{"compound": "orthorhombic SnPd", "space_group": "#62", "method": "r2SCAN", "C_abs/V of a small sphere in water (400–700 nm) [μm²/μm³]": 15, "C_abs/V of a small sphere in water (700–1350 nm) [μm²/μm³]": 4.9}